{"compound": "the reaction Ir(MeCp)(cod)* → Ir(cyclo[CCH2CH2CHCHCH2CH2CH])(MeCp)* + H* on Ir(111) precovered with 3.7 N per nm²", "system": "1.61 nm² cell, cod: 1,5-cyclooctadiene", "method": "rev-vdW-DF2", "remark": "this method missed its lab check on clean surfaces' barriers", "activation barrier relative to the adsorbed reactant [eV]": 0.67}
{"compound": "C2H5(ads) → C2H4(ads) + H(ads) on the Rh(100) surface", "method": "rev-vdW-DF2", "remark": "this method missed its lab check", "activation barrier relative to the adsorbed reactant [eV]": 0.23}